DFT results

Task: estimate the r2SCAN+U+rVV10 result for Cs2MnF5 (space group No. 36).
Answer: volume per atom 21 Å3/atom

Q: What does r2SCAN+U give for Rb2ZnCrF6 (space group No. 123)?
A: The density ρ is 4.62 g cm⁻³.